Q: What does PBEsol give for Ga₃AlP₃Sb [P3m1] ((10-10)-plane biaxial strain: +1.5%)?
A: The energy difference ΔE with respect to the unstrained lattice is 4.025 meV atom⁻¹ and the direction-averaged in-plane stress σip (positive for tension) is 2.137 GPa.

Q: What does rigid-ion Morse (force field) give for TiO₂(B) ((001)-plane biaxial strain: -1.5%) (remark: doubtful: it relaxed to a cell whose proportions differ from the given one's by over 8%)?
A: The energy difference ΔE with respect to the unstrained lattice is 6.243 meV atom⁻¹ and the direction-averaged in-plane stress σip (positive for tension) is -5.630 GPa.

Task: estimate the optB88-vdW result for 1T-TiSSe.
Answer: C13 13.17 GPa, C33 43.79 GPa and C44 12.21 GPa

Task: estimate the MS2 result for FeRu [Pm-3m] (remark: doubtful: it includes the strain energy of another functional's geometry).
Answer: heat of formation 0.10 eV/atom

Task: estimate the SevenNet-0 (machine-learned potential) result for HfZr₃O₈ [P2].
Answer: isotropic shear modulus μ (Hill approximation) 62.29 GPa, VRH Young's modulus 164.5 GPa, νH 0.320, polycrystalline longitudinal sound velocity 6.134 km/s, transverse sound velocity vt of the polycrystalline aggregate 3.154 km/s and Debye temperature ΘD from the average sound velocity 449.3 K

Q: What does HSE06@PBE give for RbAu₃Se₂ [P-3m1] (uniaxially strained by -0.75% along [0001])?
A: The calculated Eg (direct) is 2.674 eV.

Q: What does PBEsol give for MgAgSb [F-43m] (+1.2% biaxial strain in the (001) plane)?
A: The D_calc is 6.176 g/cm^3, the average nearest-neighbor distance is 2.810 Å, the min. Sb–1NN distance is 2.810 Å, the longest Sb–X distance (X = first-shell neighbor) is 2.810 Å and the strain component in the direction normal to (001) is -1.602 %.

Q: What does MACE-MPA-0 (machine-learned potential) give for BaSrHfPbO₆ [Pmm2]?
A: The heat of formation is -2.66 eV/atom.